Task: estimate the PBEsol on HSE06 geometries result for the Si_{As}-Si_{As} complex in zinc blende GaAs (charge -1, spin 1/2, about C2v symmetry, nucleus: As with 4 Ga at 2.45 to 2.46 Å, 4.01 Å from the atom with the most spin, mean of 2 alike) (remark: probably depends on the cell's size).
Answer: eQV_zz/h at the ⁷⁵As nucleus -22.9 MHz and integrated spin magnetization in the atom's Voronoi volume 0.013 electrons